crystal, case, method, remark, result
F-terminated α-cristobalite SiO2(101) (4.9 F nm⁻²), "etch step (*O)2SiF2 + Cl2(g) → (*O)SiClF2 + *OCl (Cl2 breaking the Si-O back bond; once the site has reacted with 1 HF), 1.63 nm² cell", transition-state theory on HSE06-D3(BJ)//r²SCAN+rVV10 with a ωB97M-V cluster correction, r2SCAN+rVV10 missed its lab check on barriers; a higher saddle may lie on the way; a lower path may exist; this method's largest rise lies between other states, log10(r/s⁻¹) for barrier crossing per vacant site from the gas at 1 Torr and 25 °C -50.4; log10(r/s⁻¹) for barrier crossing per vacant site from the gas at 1 Torr and 250 °C -27.9; log10(r/s⁻¹) for barrier crossing per vacant site from the gas at 1 Torr and 600 °C -15.8; log10 of the rate constant in s⁻¹ for reaction from the adsorbed state at 25 °C -44.9; log10 of the rate constant in s⁻¹ for reaction from the adsorbed state at 250 °C -20.8; log10 of the rate constant in s⁻¹ for reaction from the adsorbed state at 600 °C -8.1
reactant complex of the gas-phase abstraction Ru(C2H5)Cp(CO)2 + F → Ru(CH3CH)Cp(CO)2 + HF, doublet, ωB97X-D3(BJ), -, entropy change from the isolated reactants at 298 K and 1 bar -113.3 J/(mol K); Ru–F distance for the extra bond between the two reactants 2.06 Å; Mayer bond order of the additional Ru–F bond between the two reactants 0.60; Hirshfeld group charge Q of the atoms originating from the first reactant 0.39 e; summed atomic spin populations Σρ_spin of the reactant 1 fragment 0.93